Computed values

Cs2InRhTe2Se2 in R-3m; r2SCAN; ΔH_f -0.87 eV/atom
Mg5Pt2 in Ibam; r2SCAN; ΔH_f -0.67 eV/atom